First-principles data

Task: estimate the r2SCAN result for Sn7Ni2La3 (Cmmm).
Answer: 5s-projected electron count per Sn site in the occupied bands 1.4, centre of gravity of the occupied Sn 5s states with respect to the Fermi energy -7.45 eV, 5p-projected electron count per Sn site in the occupied bands 2.6 and centre of gravity of the occupied Sn 5p states with respect to the Fermi energy -2.80 eV